Calculated properties

Compound & Symmetry & System & Functional & Remark & Result \\
\hline
CsTi2As2O & Amm2 & - & DFT-r2SCAN & - & volume 23.8 Å³/atom \\
TiFeSi$_2$ & Pbam & (100) surface & DFT-r2SCAN & - & surface energy 2.04 J/m2 \\
ordered Ta$_{0.5}$Nb$_{1.5}$CoSi$_2$ & Pmm2 & - & DFT-r2SCAN & the magnetic order is undecided & largest atomic moment 0.26 μB; magnetisation 0.04 T; size of the spin polarisation at Fermi level 18 %; lead of parallel spins over the best other order 0.0 meV per magnetic atom \\
Sr$_5$Pt$_2$Cu$_2$Sb$_4$Cl$_2$ & R$\bar{3}$m & - & r2SCAN+rVV10 & - & formation energy -1.32 eV/atom \\
TlTaF$_8$ & Fmm2 & - & r2SCAN+rVV10 & - & magnetic moment 0.00 μB/atom \\
TiNbN$_2$ & C2/m & (201) surface & DFT-r2SCAN & - & surface energy 2.01 J/m2 \\
Sc$_2$Hf$_2$ZrCoNi$_4$Sn$_5$ & C2 & - & DFT-r2SCAN & - & density 8.24 g/cm³; energy above competing phases 31 meV/atom; cohesive energy 5.01 eV/atom; states at Fermi level 0.42 per eV per atom \\
SrIr$_2$Si$_2$ & I4/mmm & - & DFT-r2SCAN & - & density 9.84 g/cm³; energy above competing phases -122 meV/atom; cohesive energy 6.03 eV/atom; states at Fermi level 0.24 per eV per atom \\
BaNi$_2$P$_4$ & Cccm & - & DFT-PBEsol & - & volume 17.1 Å³/atom \\
UHf$_3$C$_4$ & Cmmm & - & DFT-PBEsol & - & density 13.21 g/cm³; energy above competing phases 23 meV/atom; states at Fermi level 0.60 per eV per atom \\
KSiAsTe & Pca2$_1$ & - & DFT-r2SCAN & - & formation energy -0.54 eV/atom \\
K$_3$SiPo$_3$ & C2/c & hydrogen interstitial defect (H$_{i}$) & r2SCAN+rVV10, against HSE06's band edges & - & defect's donor level, below the conduction-band bottom 0.79 eV; defect's acceptor level, above the valence-band top 1.11 eV; defect's deepest level, from the nearer band edge 0.79 eV \\
NaLaBe4N4 & I422 & - & DFT-HSE06 & - & calculated least direct gap 3.00 eV; calculated band gap with spin-orbit coupling 2.90 eV; density 3.84 g/cm³; energy above competing phases 33 meV/atom \\
Tl$_3$Y$_5$O$_{12}$ & Pba2 & - & DFT-HSE06 & - & calculated band gap 2.49 eV \\
Cu2NdO4(010) & C2/c, monoclinic & - & DFT-r2SCAN & - & surface energy 1.45 J/m2 \\
V$_9$W$_5$Se$_{24}$ & Pmm2 & - & DFT-r2SCAN & - & bulk modulus 56 GPa \\
Cs$_3$In(O$_2$)$_3$ & R32 & (0001) surface, alternative termination & DFT-r2SCAN & may be polar & surface energy 0.35 J/m2 \\
Cu3In3Al2As2Se6 & I-43m & - & a learned potential, on slabs that it relaxed and DFT didn't & - & mean surface energy of the equilibrium shape, from slabs that a learned potential relaxed and DFT didn't 0.60 J/m²; share of the equilibrium shape on its main form of face, from slabs that a learned potential relaxed and DFT didn't 100 %; flatness of the equilibrium shape, from slabs that a learned potential relaxed and DFT didn't 1; elongation of the equilibrium shape, from slabs that a learned potential relaxed and DFT didn't 1; sphericity of the equilibrium shape, from slabs that a learned potential relaxed and DFT didn't 0.90 \\
ZnAlAsTe & Pmn2$_1$ & (110) surface & DFT-r2SCAN & - & surface energy 0.46 J/m2 \\
Ra$_4$Nb$_6$O$_{13}$ & I4/mmm & (001) surface & DFT-PBEsol & - & surface energy 0.32 J/m2 \\
Ca$_2$Rh$_6$B & Fm$\bar{3}$m & (311) surface & DFT-PBEsol & - & work function 3.87 eV \\
O3-NaCrO$_2$ & - & - & DFT-HSE06 & - & largest atomic moment 2.47 μB; magnetisation 0.00 T; lead of parallel spins over the best other order -25 meV per magnetic atom \\
RbGaS$_2$ & C2/c & - & r2SCAN+rVV10 & - & bulk modulus 35 GPa \\
BiS6Sc2Y & R3, rhombohedral & - & DFT-HSE06 & - & magnetic moment 0.00 μB/atom \\